First-principles data

Formula & Case & Method & Result \\
\hline
monoclinic (P21/c) HfO2 & clamped to the polar phase's (001) plane at -1% biaxial strain, in its own lowest orientation & r2SCAN+rVV10 & effective coordination number of Hf 6.7; mean bond length of Hf 2.117 Å; effective coordination number of O 3.4; mean bond length of O 2.117 Å \\
polar o-phase of Hf₀.₅Zr₀.₅O₂ (Pca2₁) & (001) film, ε_xx = ε_yy = -1%, single SQS cell (Hf₁₆Zr₁₆O₆₄) & r2SCAN+rVV10 & effective coordination number of Hf 6.8; mean bond length of Hf 2.126 Å; effective coordination number of Zr 6.8; mean bond length of Zr 2.137 Å; effective coordination number of O 3.4; mean bond length of O 2.130 Å \\